Ni2SiO4 [Fd-3m] by GGA-PBEsol => unit-cell parameter a 8.019 Å [measured: a = 8.042 Å (spinel, X-ray powder diffraction)]
NiSiSe [Pca21, #29], (010)-oriented surface, slab thickness = 11.4 Å by DFT-LDA => ionisation energy 5.47 eV
Ag2CdSiS4 [I-42m, #121], (100)-oriented surface, slab thickness = 8.3 Å by SCAN+rVV10 (remark: doubtful: it includes the strain energy of another functional's geometry) => surface energy γ 0.90 J m⁻²
ordered Sc0.4In0.6N [R3m, #160] by GGA-PBEsol => reciprocal of the direction-averaged inverse hole effective mass 0.471 mₑ, Hill-averaged shear modulus GH 47.31 GPa, Young's modulus E in the Hill approximation 127.6 GPa, elastic modulus C11 229.7 GPa, elastic modulus C12 111.5 GPa
CaNi2Cu4 [I4/mmm, #139] by N12 => mean density of states in a window of roughly ±0.2 eV centred on EF 0.490 states/eV per atom
Ca5LaN4 [C2/m], (100) surface, 22.7 Å film by HSEsol => mean density of states in a window of roughly ±0.2 eV centred on EF 0.197 states/eV per atom
cubic ZnSe, substitutional Ca impurity at the Zn site, 1-in-16 replacement by HSE => computed largest Eg near the Fermi energy 2.454 eV, computed electronic gap between occupied and empty levels 2.454 eV [measured: undoped ZnSe (F-43m): band gap = 2.7 eV (bulk)]
Mo3Rh5 [Amm2], neutral Rh vacancy (site 3 of 3), 32-atom cell by HSE => mean density of states in a window of roughly ±0.4 eV centred on EF 0.609 states/eV per atom